Calculated properties

With rev-vdW-DF2, we obtain for Hg₂BeI₂Br₄ in C222 a calculated direct band gap of 1.41 eV. With r²SCAN, we obtain for LiMgSn₄ in I4/mcm a density of 5.77 g/cm^3, an energy relative to competing phases of 148 meV/atom, an E_coh of 2.75 eV/atom and a density of states at the Fermi level of 0.64 per eV per atom. With Boltzmann equation in PET-MAD, on a structure that the potential relaxed and DFT didn't, we obtain for Rb2SnP2 in Ibam (temperature: 300) a relative coherence contribution to the lattice thermal conductivity at 300 K (BTE, machine-learned potential) of 13 %, a four-phonon scattering fraction for heat-carrying phonons at 300 K (BTE, MLIP) of 17 % and a MFP below which phonons contribute 50% of κ_lat at 300 K (ML potential, BTE) of 6.0 nm. Calculations on BaPtS₆ in R-3 with r²SCAN yield a magnetic moment per atom of 0.00 μB per atom.